First-principles data

| Formula | Space group | Theory | R at λ = 450 nm [%] | R at λ = 550 nm [%] | R at λ = 633 nm [%] | R at λ = 650 nm [%] |
|---|---|---|---|---|---|---|
| rhombohedral Bi3Ni2 | R-3c, #167 | DFT (r2SCAN) | 64 | 61 | 63 | 64 |
| ZnGe2P | Pmm2 | DFT (r2SCAN) | 35 | 34 | 33 | 32 |